{"formula": "low-density a-InGaZnO4 (ρ = 5.53 g/cm³)", "case": "O atom (bonded to 1 In and 2 Ga at 1.84 to 2.15 Å), defect-free, quenched sample 4", "xc": "HSE06 on r²SCAN geometries", "remark": "such values missed their lab check; a learned potential made the glass", "¹⁷O QCC (C_Q) [MHz]": 5.46}
{"formula": "amorphous In-Ga-Zn oxide (In:Ga:Zn = 3:2:1)", "case": "O atom (bonded to 2 In and 1 Ga; 3.35 Å from the defect) at an O vacancy (charge 0; the missing O was bonded to 2 In and 1 Ga; nearest metals In at 1.8 Å, In at 2.3 Å, Ga at 2.6 Å, Ga at 3.0 Å and Ga at 3.3 Å)", "xc": "r2SCAN", "remark": "such values missed their lab check; a learned potential made the glass; it may ionize in a larger cell", "¹⁷O QCC (C_Q) [MHz]": 5.68, "quadrupolar asymmetry": 0.58}
{"formula": "amorphous In-Ga-O with In:Ga = 1:5", "case": "O atom (bonded to 1 In and 2 Ga; 2.70 Å from the defect) at interstitial H (charge -1; as H on metal; nearest metals Ga at 1.7 Å, Ga at 1.8 Å, Ga at 2.3 Å, Ga at 2.8 Å and In at 3.3 Å)", "xc": "HSE06 on r²SCAN geometries", "remark": "such values missed their lab check; a learned potential made the glass; usually not the lowest form at this charge", "¹⁷O QCC (C_Q) [MHz]": 5.53}
{"formula": "amorphous In-Ga-O with In:Ga = 1:1", "case": "O atom (bonded to 2 In and 1 Ga; 3.09 Å from the defect) at an O vacancy holding one H (charge -1; as H on metal; the missing O was bonded to 2 In and 1 Ga; nearest metals Ga at 1.7 Å, In at 2.3 Å, In at 2.4 Å, Ga at 3.1 Å and In at 3.2 Å)", "xc": "HSE06 on r²SCAN geometries", "remark": "such values missed their lab check; a learned potential made the glass; metals trap two of the electrons, and in HSE06 such forms are almost never as stable as charge +1", "¹⁷O QCC (C_Q) [MHz]": 5.25}
{"formula": "non-crystalline Ga2O3", "case": "O atom (bonded to 3 Ga; 2.74 Å from the defect) at an O vacancy holding one H (charge -1; as H on metal; the missing O was bonded to 3 Ga; nearest metals Ga at 1.3 Å, Ga at 1.6 Å, Ga at 2.6 Å, Ga at 3.5 Å and Ga at 3.5 Å)", "xc": "HSE06 on r²SCAN geometries", "remark": "such values missed their lab check; a learned potential made the glass; metals trap two of the electrons, and in HSE06 such forms are almost never as stable as charge +1", "¹⁷O QCC (C_Q) [MHz]": 6.56}
{"formula": "amorphous multicomponent oxide with In, Ga and Zn cations in a mole ratio of 1:1:2", "case": "O atom (bonded to 2 Ga and 1 Zn at 1.79 to 2.11 Å), defect-free, quenched sample 6", "xc": "LAK on r²SCAN geometries", "remark": "such values missed their lab check; a learned potential made the glass", "¹⁷O QCC (C_Q) [MHz]": -5.83}
{"formula": "amorphous In-Zn-O with In:Zn = 1:3", "case": "O atom (bonded to 1 In and 3 Zn; 3.33 Å from the defect) at an O vacancy holding two H (charge +2; as one H on metal and a hydroxyl; the missing O was bonded to 2 In and 2 Zn; nearest metals Zn at 1.8 Å, Zn at 2.3 Å, In at 2.5 Å, In at 2.6 Å and Zn at 2.8 Å)", "xc": "LAK on r²SCAN geometries", "remark": "such values missed their lab check; a learned potential made the glass", "¹⁷O QCC (C_Q) [MHz]": -2.27}
{"formula": "amorphous multicomponent oxide with In, Ga and Zn cations in a mole ratio of 4:1:1", "case": "O atom (bonded to 3 In and 1 Ga; 2.68 Å from the defect) at an O vacancy holding one H (charge +1; as H on metal; the missing O was bonded to 4 In; nearest metals In at 2.0 Å, In at 2.1 Å, In at 2.2 Å, In at 2.8 Å and In at 3.7 Å)", "xc": "HSE06 on r²SCAN geometries", "remark": "such values missed their lab check; a learned potential made the glass", "¹⁷O QCC (C_Q) [MHz]": 2.19}
{"formula": "amorphous Ga-Zn-O with Ga:Zn = 1:1", "case": "O atom (bonded to 2 Ga and 1 Zn; 2.71 Å from the defect) at an O vacancy holding one H (charge +1; as H on metal; the missing O was bonded to 2 Ga and 2 Zn; nearest metals Zn at 1.6 Å, Zn at 1.9 Å, Ga at 3.1 Å, Zn at 3.1 Å and Ga at 3.2 Å)", "xc": "LAK on r²SCAN geometries", "remark": "such values missed their lab check; a learned potential made the glass; includes a lasting rearrangement of the glass", "¹⁷O QCC (C_Q) [MHz]": 5.13}
{"formula": "amorphous In-Ga-Zn oxide (In:Ga:Zn = 1:3:6)", "case": "O atom (bonded to 2 Ga and 1 Zn; 3.20 Å from the defect) at interstitial H (charge -1; as H on metal; nearest metals Ga at 1.6 Å, In at 2.4 Å, Zn at 2.9 Å, Ga at 2.9 Å and Ga at 3.0 Å)", "xc": "r2SCAN", "remark": "such values missed their lab check; a learned potential made the glass; usually not the lowest form at this charge", "¹⁷O QCC (C_Q) [MHz]": 4.93, "quadrupolar asymmetry": 0.78}
{"formula": "amorphous In-Ga-Zn oxide (In:Ga:Zn = 5:1:3)", "case": "O atom (bonded to 3 In and 1 Ga at 1.85 to 2.41 Å), defect-free, quenched sample 4", "xc": "r2SCAN", "remark": "such values missed their lab check; a learned potential made the glass", "¹⁷O QCC (C_Q) [MHz]": -2.73, "quadrupolar asymmetry": 0.75}
{"formula": "amorphous In-Ga-O with In:Ga = 3:1", "case": "O atom (bonded to 3 In and 1 Ga; 3.70 Å from the defect) at an O vacancy holding two H (charge 0; as two H on metals; the missing O was bonded to 1 In and 2 Ga; nearest metals Ga at 1.8 Å, In at 2.2 Å, Ga at 2.5 Å, Ga at 2.9 Å and Ga at 3.5 Å)", "xc": "r2SCAN", "remark": "such values missed their lab check; a learned potential made the glass", "¹⁷O QCC (C_Q) [MHz]": -2.54, "quadrupolar asymmetry": 0.63}
{"formula": "non-crystalline In2O3", "case": "O atom (bonded to 4 In; 3.44 Å from the defect) at an O vacancy (charge 0; the missing O was bonded to 4 In; nearest metals In at 1.6 Å, In at 1.8 Å, In at 2.2 Å, In at 2.5 Å and In at 3.6 Å)", "xc": "LAK on r²SCAN geometries", "remark": "such values missed their lab check; a learned potential made the glass", "¹⁷O QCC (C_Q) [MHz]": -1.83}
{"formula": "amorphous multicomponent oxide with In, Ga and Zn cations in a mole ratio of 2:2:1", "case": "O atom (bonded to 2 In and 1 Zn; 3.60 Å from the defect) at interstitial H (charge -1; as H on metal; nearest metals In at 1.9 Å, In at 2.0 Å, In at 2.8 Å, In at 3.1 Å and In at 3.4 Å)", "xc": "LAK on r²SCAN geometries", "remark": "such values missed their lab check; a learned potential made the glass; usually not the lowest form at this charge", "¹⁷O QCC (C_Q) [MHz]": 6.03}
{"formula": "amorphous In-Zn-O with In:Zn = 1:1", "case": "O atom (bonded to 1 In and 2 Zn; 3.84 Å from the defect) at interstitial H (charge -1; as a hydroxyl; nearest metals Zn at 2.5 Å, Zn at 2.6 Å, Zn at 2.7 Å, In at 2.8 Å and Zn at 3.0 Å)", "xc": "r2SCAN", "remark": "such values missed their lab check; a learned potential made the glass; it may ionize in a larger cell; metals trap two of the electrons, and in HSE06 such forms are almost never as stable as charge +1; includes a lasting rearrangement of the glass", "¹⁷O QCC (C_Q) [MHz]": 3.23, "quadrupolar asymmetry": 0.51}
{"formula": "amorphous multicomponent oxide with In, Ga and Zn cations in a mole ratio of 1:2:1", "case": "O atom (bonded to 2 In and 1 Ga; 2.49 Å from the defect) at an O vacancy holding one H (charge -1; as H on metal; the missing O was bonded to 1 In and 2 Ga; nearest metals Ga at 1.9 Å, In at 2.5 Å, Ga at 2.7 Å, In at 3.0 Å and In at 3.6 Å)", "xc": "LAK on r²SCAN geometries", "remark": "such values missed their lab check; a learned potential made the glass; metals trap two of the electrons, and in HSE06 such forms are almost never as stable as charge +1; includes a lasting rearrangement of the glass", "¹⁷O QCC (C_Q) [MHz]": 6.33}